Simulation summary

We ran HSE on the boron-vacancy pair (B_Al–V_N) in aluminum nitride (charge 0, spin 1/2, about Cs symmetry, nucleus: N with 1 B at 1.60 Å and 3 Al at 1.90 to 1.94 Å, 1.6 Å from the atom with the most spin) and found that its net p-electron spin within the atom's projector augmented-wave sphere is 0.014 electrons.

When the gas-phase dissociative electron attachment e⁻ + Hf(OMe)4(py) → Hf(OMe)4⁻ + pyridine (py: pyridine) is calculated with r2SCAN-D4//ωB97X-D3(BJ) (remark: not checked against measurements), the thermochemical threshold at 0 K is 1.28 eV.